Computed values

According to GGA-PBEsol, CZTS (space group Ama2) (+0.8% axial strain in the [100] direction) has an electronic density of states near the Fermi level (within about 0.4 eV) of 0.302 states/eV per atom, a ΔE vs. the undeformed cell of 0.245 meV/atom and a uniaxial stress (tension positive) of 0.493 GPa. According to HSE, Pd2PuSi2 (space group I4/mmm) ((110)-plane biaxial strain: +0.8%) has an electronic density of states near the Fermi level (within about 0.4 eV) of 0.474 states/eV per atom. According to r²SCAN, Mn5Fe2Co7 (space group P4/mmm) has an electronic density of states near the Fermi level (within about 0.4 eV) of 0.587 states/eV per atom, a spin polarization near E_F of 61.00 % and a largest local spin magnetic moment μ_spin of 3.253 μB. At the HSEsol level, NiCo2Fe3Mn6 (space group Cm) ((001)-plane biaxial strain: +0.5%) shows an electronic density of states near the Fermi level (within about 0.4 eV) of 0.825 states/eV per atom. According to GGA-PBEsol, WNb2Si3C6 (space group P3m1) (-2% axial strain in the [1-100] direction) has an electronic density of states near the Fermi level (within about 0.4 eV) of 0.294 states/eV per atom, a ΔE vs. the undeformed cell of 4.380 meV/atom and a uniaxial stress (tension positive) of -5.931 GPa. According to LDA, Ru4Fe5Si3 (space group Imm2) has an electronic density of states near the Fermi level (within about 0.4 eV) of 0.912 states/eV per atom, a spin polarization near E_F of 10.55 % and a largest local spin magnetic moment μ_spin of 2.623 μB. According to r²SCAN, MnMg6As2 (space group P-62m) (P-62m ordered phase, 42% dissimilar pairs) (remark: not the ground state) has an electronic density of states near the Fermi level (within about 0.4 eV) of 0.335 states/eV per atom, a spin polarization near E_F of -10.26 %, a largest local spin magnetic moment μ_spin of 3.975 μB and an energy per atom referenced to the P-62m-ordered phase with 50% unlike pairs of 25.57 meV/atom. According to TPSS, Sn2InAu9 (space group P-6m2) has an electronic density of states near the Fermi level (within about 0.4 eV) of 0.334 states/eV per atom. At the GGA-PBEsol level, Ni2LaO4 (space group I41/a) shows an electronic density of states near the Fermi level (within about 0.4 eV) of 0.614 states/eV per atom, a spin polarization near E_F of -50.31 %, a G_VRH of 49.42 GPa, a Young's modulus E in the Hill approximation of 135.2 GPa, a second-order elastic constant C11 of 206.9 GPa and a second-order elastic constant C12 of 131.4 GPa. According to mTASK, In9LaCa2 (space group I4/mmm) (I4/mmm ordered phase, 56% dissimilar pairs) has an electronic density of states near the Fermi level (within about 0.4 eV) of 0.430 states/eV per atom. At the GGA-PBEsol level, CdLa3O4 (space group Pm-3m) (remark: doubtful) shows an electronic density of states near the Fermi level (within about 0.4 eV) of 0.367 states/eV per atom. At the HSE06+D3(BJ) level, Lu2Br5 (space group P21/m) (+3% [010] uniaxial strain, lateral dimensions fixed) (remark: doubtful: the average over energy may be far from the value at the Fermi level itself, and can even change the other way) shows an electronic density of states near the Fermi level (within about 0.4 eV) of 0.354 states/eV per atom. According to BEEF-vdW, C20H20F6O4PS12 (space group P-1) (6 GPa) has an electronic density of states near the Fermi level (within about 0.4 eV) of 0.059 states/eV per atom. At the r²SCAN level, Ge3Si2C (space group P3m1) (+3% [0001] uniaxial strain, lateral dimensions fixed) shows an electronic density of states near the Fermi level (within about 0.4 eV) of 0.129 states/eV per atom, a ΔE vs. the undeformed cell of 12.03 meV/atom and a uniaxial stress (tension positive) of 6.855 GPa. At the GGA-PBEsol level, Nb2Ta3V2C7 (space group R3m) (+2.4% [0001] uniaxial strain, lateral dimensions fixed) shows an electronic density of states near the Fermi level (within about 0.4 eV) of 0.414 states/eV per atom, a ΔE vs. the undeformed cell of 9.980 meV/atom and a uniaxial stress (tension positive) of 12.65 GPa. At the r²SCAN level, RuGe4 (space group P3121) shows an electronic density of states near the Fermi level (within about 0.4 eV) of 0.399 states/eV per atom, a G_VRH of 43.59 GPa, a Young's modulus E in the Hill approximation of 115.6 GPa, a second-order elastic constant C11 of 151.3 GPa, a second-order elastic constant C12 of 90.72 GPa and a second-order elastic constant C13 of 76.62 GPa. At the OFR2 level, V2W2S5Te3 (space group Pm) ((100)-plane biaxial strain: -2.25%) shows an electronic density of states near the Fermi level (within about 0.4 eV) of 0.540 states/eV per atom. According to r²SCAN, Ni4Zr4Si3Ge (space group Pm) has an electronic density of states near the Fermi level (within about 0.4 eV) of 0.427 states/eV per atom. At the GGA-PBEsol level, SnAlRu3Y (space group P63/mmc) shows an electronic density of states near the Fermi level (within about 0.4 eV) of 1.137 states/eV per atom. At the HSE level, Ni10HgAu (space group C2/m) (remark: doubtful: the cells may be in different spin or electronic states, so their differences needn't come from the stated change) shows an electronic density of states near the Fermi level (within about 0.4 eV) of 0.306 states/eV per atom, a spin polarization near E_F of -26.32 % and a largest local spin magnetic moment μ_spin of 1.051 μB. According to GGA-PBEsol, ZrHf3C2S2 (space group P-6m2) (P-6m2 ordered phase, 20% dissimilar pairs) has an electronic density of states near the Fermi level (within about 0.4 eV) of 0.199 states/eV per atom and an energy relative to the ordered P3m1 structure of -0.035 meV/atom. According to r²SCAN, Sn4SbAs2 (space group P1) has an electronic density of states near the Fermi level (within about 0.4 eV) of 0.326 states/eV per atom. At the LDA level, VCsSe2 (space group C2/c) (ferromagnetic) shows an electronic density of states near the Fermi level (within about 0.4 eV) of 0.605 states/eV per atom, a spin polarization near E_F of -9.37 % and a largest local spin magnetic moment μ_spin of 0.453 μB. According to LDA, Al12Pt3Co (space group P4/mmm) has an electronic density of states near the Fermi level (within about 0.4 eV) of 0.404 states/eV per atom. At the SG4 level, Ni3AgCu4In4 (space group P3m1) shows an electronic density of states near the Fermi level (within about 0.4 eV) of 0.459 states/eV per atom. According to r²SCAN, InTi4As3 (space group P63/mmc) has an electronic density of states near the Fermi level (within about 0.4 eV) of 0.646 states/eV per atom, a G_VRH of 59.78 GPa, a Young's modulus E in the Hill approximation of 151.5 GPa, a second-order elastic constant C11 of 168.8 GPa, a second-order elastic constant C12 of 70.71 GPa and a second-order elastic constant C13 of 82.99 GPa. According to r²SCAN, Ni2Ir5Si2Ge2 (space group P3m1) has an electronic density of states near the Fermi level (within about 0.4 eV) of 0.690 states/eV per atom. According to TM, Pb2SnZn6Sc6 (space group C2/m) has an electronic density of states near the Fermi level (within about 0.4 eV) of 0.721 states/eV per atom. According to WC, MnCr6Ga6 (space group Immm) has an electronic density of states near the Fermi level (within about 0.4 eV) of 0.728 states/eV per atom, a spin polarization near E_F of 12.36 % and a largest local spin magnetic moment μ_spin of 3.562 μB. At the PBEsol+SOC level, Ni2Mg (space group Pnma) shows an electronic density of states near the Fermi level (within about 0.4 eV) of 1.060 states/eV per atom. According to r²SCAN+rVV10, orthorhombic Al6Mn (-1.6% axial strain in the [010] direction) has an electronic density of states near the Fermi level (within about 0.4 eV) of 0.297 states/eV per atom, a ΔE vs. the undeformed cell of 2.393 meV/atom and a uniaxial stress (tension positive) of -3.180 GPa. According to GGA-PBEsol, NbMoCo (space group P2/m) has an electronic density of states near the Fermi level (within about 0.4 eV) of 1.070 states/eV per atom and an energy relative to the ordered I4mm structure of 65.17 meV/atom.